DFT results

Compound  System  Method  Remark  Adsorption energy E_ads (negative = exothermic) [eV]
Co(acac)2 adsorbed on α-cristobalite SiO2(101) with 4.9 single silanols per nm²  coverage 0.61 per nm², intact  RPBE-D3//r2SCAN+rVV10  the same calculation in r2SCAN+rVV10 missed its lab check  -1.18